First-principles data

When rhombohedral ZnAl₄Sb₄Te [R3m] is calculated with PET-OMAD-S (machine-learned potential), the elastic constant C44 is 24.84 GPa, the Poisson's ratio (Hill average) is 0.251, the longitudinal speed of sound in a polycrystal is 4.314 km/s, the transverse speed of sound in a polycrystal is 2.486 km/s and the elastic Debye temperature is 267.7 K. We ran HSE06 on monoclinic Ta₃MnO₈ [Cm] (keeping the V₃MnO₈ lattice) (remark: doubtful) and found that its theoretical band gap is 0.33 eV. When cubic LuCuO₃ [Pm3̄m] is calculated with TM, the volume is 10.5 Å³ per atom. When rhombohedral BaSnScNbO₆ [R3m] is calculated with PBEsol, the formation energy is -2.81 eV per atom. When trigonal NbCr₃Al₂C₂ [P3m1] (under biaxial strain of -3% in the (0001) plane) is calculated with HISS, the theoretical band gap is 0.00 eV. When C2H8N4O3 [P21/c] (at 2 GPa) is calculated with TASK (remark: doubtful), the electron effective mass is 3.98 electron masses. We ran r²SCAN on MgZnSSe [R3m] and found that its formation energy is -1.20 eV per atom. When cubic SrMgYTaO₆ [F4̄3m] is calculated with vdW-DF-cx, the formation energy is -3.23 eV per atom. When cubic BaCaSnBiO₆ [F4̄3m] is calculated with MACE-MPA-0 (machine-learned potential), the volume is 15.4 Å³ per atom. We ran PET-OMAD-S (machine-learned potential) on rhombohedral KNaSr₂Cl₆ [R3] and found that its bulk modulus is 21 GPa. When rhombohedral LuInSe₂ [R3̄m] is calculated with r²SCAN (remark: without LO-TO splitting), the highest zone-center phonon is 165 cm⁻¹. When CdCoF5 [Immm] is calculated with HSE06, the volume is 14.4 Å³ per atom. We ran r²SCAN on tetragonal CuGa₂Te₄ [I4̄2m] (initial space group I4̄2m) and found that its volume is 29.4 Å³ per atom. When NiWO4 [P2/c] (+3% uniaxial strain along [010]) is calculated with HSE06, the longest distance from O to its first shell of neighbours is 2.137 Å and the mean transverse strain is -0.905 %. We ran r²SCAN on rhombohedral Fe₅Co₂Pt [R3m] and found that its volume is 12.2 Å³ per atom. We ran PBEsol+D3 on SnGe2SiSe8 [P-4] (-1% biaxial strain in the (100) plane) and found that its theoretical band gap is 1.71 eV.